First-principles data

| Crystal | Space group | Case | Method | Remark | Defect formation energy [eV] |
|---|---|---|---|---|---|
| Hf1 Pt1 Si1 | F-43m, No. 216 | neutral Hf vacancy defect, 24 atoms per supercell, pure elements as reference | PET-OMat-S (machine-learned potential) | - | 4.46 |
| alpha-cristobalite silica | P41212, No. 92 | neutral interstitial H, O-rich environment, 24 atoms per supercell | DFT-PBE | - | 2.45 |
| ordered In0.5Ga0.5N | R3m, No. 160 | neutral Ga vacancy defect, 28 atoms per supercell, pure elements as reference | DFT-PBEsol | - | 7.11 |
| ordered Zr0.5Ti0.5SeTe | P2/m, No. 10 | neutral Zr-on-Ti antisite defect, (001) biaxial strain ε = -0.8% (indexed on the ordered crystal's axes), 24 atoms per cell, elemental reference states | MACE-MPA-0 (machine-learned potential) | doubtful: it includes the strain energy of another functional's geometry | -0.21 |
| Pt1 Si4 Ti3 | Pm, No. 6 | neutral Ti vacancy defect (site 2 of 3), 32 atoms per supercell, pure elements as reference | DFT-r2SCAN | doubtful: it includes the strain energy of another functional's geometry | 1.72 |
| Sn2Si5Ge7 | Imm2 | neutral Sn vacancy, 28-atom cell, from the pure elements | DFT-PBEsol | - | 2.09 |
| TiMoSSe3 | P3m1 | neutral Se vacancy (site 5 of 6), 36-atom cell, from the pure elements | PET-MAD-S 1.6 (machine-learned potential) | doubtful: it includes the strain energy of another functional's geometry | 2.60 |
| rutile manganese(II) fluoride | P42/mnm, No. 136 | neutral interstitial Li, Mn-rich environment, 24 atoms per supercell | MS2 | doubtful: it includes the strain energy of another functional's geometry | 0.38 |